Calculated properties

protolysis of CpRh(CO)2 by HBr in the gas phase, giving RhBr(CO)2 and cyclopentadiene
functional: ωB97X-D3(BJ)
Rh–Br internuclear separation for the new bond in the first-listed product: 2.37 Å
Rh–Br Mayer bond order in the first product (new bond): 0.84
Hirshfeld charge of Rh in the first product: 0.24 e
H-C bond length in the second product (bond formed by the reaction): 1.11 Å
H–C Mayer bond order in the second product (new bond): 0.92